{"formula": "monoclinic BaFe2Cl8", "sg": "C2/c, #15", "xc": "r2SCAN+U+rVV10", "mean Bader charge on barium atoms [e]": 1.63, "mean Bader charge on iron atoms [e]": 1.62, "mean Bader charge on chlorine atoms [e]": -0.61}
{"formula": "tetragonal TaPt3Al2", "sg": "P4/mmm, #123", "xc": "r2SCAN", "mean Bader charge on tantalum atoms [e]": 1.15, "mean Bader charge on platinum atoms [e]": -1.81, "mean Bader charge on aluminum atoms [e]": 2.13}
{"formula": "monoclinic La8Ru2Zn", "sg": "C2/m, #12", "xc": "r2SCAN", "mean Bader charge on lanthanum atoms [e]": 0.52, "mean Bader charge on ruthenium atoms [e]": -1.73, "mean Bader charge on zinc atoms [e]": -0.70}
{"formula": "tetragonal Sc3ZrAl2", "sg": "P4/mmm, #123", "xc": "r2SCAN", "mean Bader charge on scandium atoms [e]": 1.23, "mean Bader charge on zirconium atoms [e]": -0.84, "mean Bader charge on aluminum atoms [e]": -1.42}
{"formula": "tetragonal Ca5CuGa4", "sg": "P4/mmm, #123", "xc": "r2SCAN", "mean Bader charge on calcium atoms [e]": 1.30, "mean Bader charge on copper atoms [e]": -1.28, "mean Bader charge on gallium atoms [e]": -1.30}
{"formula": "Na2MgRh2O6", "sg": "C2/m", "xc": "r2SCAN", "mean Bader charge on sodium atoms [e]": 0.88, "mean Bader charge on magnesium atoms [e]": 1.75, "mean Bader charge on rhodium atoms [e]": 1.56, "mean Bader charge on oxygen atoms [e]": -1.10}
{"formula": "monoclinic MgGeI4", "sg": "C2/m, #12", "xc": "r2SCAN+rVV10", "mean Bader charge on magnesium atoms [e]": 1.68, "mean Bader charge on germanium atoms [e]": 0.75, "mean Bader charge on iodine atoms [e]": -0.61}
{"formula": "tetragonal Cr2Pd9Cu", "sg": "P4/mmm, #123", "xc": "r2SCAN", "mean Bader charge on chromium atoms [e]": 1.03, "mean Bader charge on palladium atoms [e]": -0.26, "mean Bader charge on copper atoms [e]": 0.30}
{"formula": "monoclinic Na2MnTe3", "sg": "C2/m, #12", "xc": "r2SCAN+rVV10", "mean Bader charge on sodium atoms [e]": 0.84, "mean Bader charge on manganese atoms [e]": 0.94, "mean Bader charge on tellurium atoms [e]": -0.87}
{"formula": "hexagonal CsPb(CO3)F", "sg": "P-6m2, #187", "xc": "r2SCAN", "mean Bader charge on cesium atoms [e]": 0.91, "mean Bader charge on lead atoms [e]": 1.51, "mean Bader charge on carbon atoms [e]": 2.32, "mean Bader charge on oxygen atoms [e]": -1.30, "mean Bader charge on fluorine atoms [e]": -0.83}
{"formula": "tetragonal Sr2AlO4", "sg": "I4/mmm, #139", "xc": "r2SCAN", "mean Bader charge on strontium atoms [e]": 1.58, "mean Bader charge on aluminum atoms [e]": 2.59, "mean Bader charge on oxygen atoms [e]": -1.44}
{"formula": "orthorhombic Sr3Mg3Zn8", "sg": "Immm, #71", "xc": "r2SCAN", "mean Bader charge on strontium atoms [e]": 1.31, "mean Bader charge on magnesium atoms [e]": 0.95, "mean Bader charge on zinc atoms [e]": -0.85}